{"compound": "NbRu2RhAl2 intermetallic", "space_group": "#99", "system": "(1 1 0) face, 8.6 Å thin film", "method": "HSE06", "work function [eV]": 4.59}
{"compound": "GeS2", "space_group": "P42/nmc", "system": "Si substituting for Ge, 1 in 8", "method": "r2SCAN+rVV10", "remark": "doubtful: it includes the strain energy of another functional's geometry", "substitution energy [eV]": -0.96}